## Mo2GaC [R3m]
r²SCAN+D3(BJ)+SOC results
remark: doubtful: it includes the strain energy of another functional's geometry
E_form: -0.15 eV per atom

## orthorhombic PtAu [Cmmm], (100) face, 6.9 Å film
vdW-DF3-opt1 results
density of states N(E) averaged over approximately EF ± 0.2 eV: 0.886 states/eV per atom

## Ga2Te5 [Cmc21], sheet, 2 layers
r²SCAN+D3(BJ) results
energy of cleavage: 0.31 J/m²

## tetragonal ZrTiNbN₃ [I4mm], neutral Nb_Zr, 30-atom cell
r²SCAN+rVV10 results
density of states N(E) averaged over approximately EF ± 0.4 eV: 0.393 states/eV per atom